Calculated properties

1. Sr-In-Al compound Sr3In4Al2 [Cm, monoclinic]: r²SCAN theoretical density 5.07 g/cm3, decomposition energy (negative if stable) 20 meV/atom, cohesive energy E_c 2.96 eV/atom, total density of states (TDOS) at E_F 0.26 per eV per atom
2. scandium selenide (Sc5Se4) [I4/m, tetragonal]: r²SCAN theoretical density 4.30 g/cm3, decomposition energy (negative if stable) 121 meV/atom, cohesive energy E_c 4.87 eV/atom, total density of states (TDOS) at E_F 0.67 per eV per atom